Crystal & Space group & System & Method & Result \\
\hline
La$_4$N$_2$Te$_2$S & C2/m, no. 12 & - & r²SCAN+rVV10 & dω_max/dP 2.7 cm-1/GPa; Grueneisen coefficient of the highest-lying vibrational mode 0.28; γ$_{min}$ for phonon modes with ω ≥ 50 cm-1 0.11; bulk modulus B 57 GPa \\
HfCuTlSe$_3$ & Cmcm, no. 63 & n-type conduction & HSE06 + SOC & thermoelectric power (TEP) at 600 K with doping of 1e+18 per cubic centimetre -702 μV K⁻¹; thermoelectric power (TEP) at 600 K with doping of 1e+19 per cubic centimetre -504 μV K⁻¹; thermoelectric power (TEP) at 600 K with doping of 1e+20 per cubic centimetre -307 μV K⁻¹; thermoelectric power (TEP) at 600 K with doping of 1e+21 per cubic centimetre -115 μV K⁻¹ \\